Simulation summary

According to HSE06, hexagonal CuPt2 in #194 has a DOS near E_F (about ±0.2 eV) of 0.614 states/eV per atom.

At the rev-vdW-DF2 level, trigonal GaSb2BAs4 in #156 shows a DOS near E_F (about ±0.2 eV) of 0.404 states/eV per atom.

At the optB88-vdW level, tetragonal TaVSi in #129 (on the lattice of HfTaSi) shows a DOS near E_F (about ±0.2 eV) of 0.990 states/eV per atom.

At the LDA (VWN) level, Mg4LiAg2 in R-3m shows a DOS near E_F (about ±0.2 eV) of 0.386 states/eV per atom.

At the optB86b-vdW level, Ta5Mo3 in Pmm2 shows a DOS near E_F (about ±0.2 eV) of 0.823 states/eV per atom.

At the LDA level, tetragonal AgIr2Cd3 in #123 shows a DOS near E_F (about ±0.2 eV) of 0.369 states/eV per atom.

According to HSE06, tetragonal Sn2Au2Ba in #139 (+3% shear strain between [110] and [001]) has a DOS near E_F (about ±0.2 eV) of 0.387 states/eV per atom, an E_strain of 2.050 meV/atom and a τ_shear of 0.866 GPa.

According to LDA, trigonal Ga2TaTi3C2 in #156 has a DOS near E_F (about ±0.2 eV) of 0.375 states/eV per atom.